First-principles data

the reaction Ir(acac)(CO)2* + O* → Ir(CH3C(O)CC(CH3)O)(CO)2* + OH* on Ir(111) precovered with 7.4 O per nm², 1.61 nm² cell, acac: acetylacetonate by harmonic transition-state theory on optB88-vdW//rev-vdW-DF2 (remark: the same calculation in rev-vdW-DF2 missed its lab check on clean surfaces' barriers; the barrier may be far too high, as the path may not begin at the reactant's lowest pose; may be too fast, as any rise to the separated fragments isn't counted) -> log10 of the forward rate constant in s⁻¹ (200 °C, per site at unit coverages) -10.0, log10 of the forward rate constant in s⁻¹ (300 °C, per site at unit coverages) -6.2, log10 of the forward rate constant in s⁻¹ (400 °C, per site at unit coverages) -3.6
amorphous Ga-Zn mixed oxide with a molar Ga-to-Zn ratio of 1:5, O atom (bonded to 1 Ga and 3 Zn; 3.40 Å from the defect) at an O vacancy (charge 0; the missing O was bonded to 4 Zn; nearest metals Zn at 1.6 Å, Zn at 1.7 Å, Zn at 1.9 Å, Zn at 2.4 Å and Zn at 3.1 Å) by LAK on r2SCAN geometries (remark: such values missed their lab check; a learned potential made the glass) -> quadrupole coupling C_Q of ¹⁷O 4.64 MHz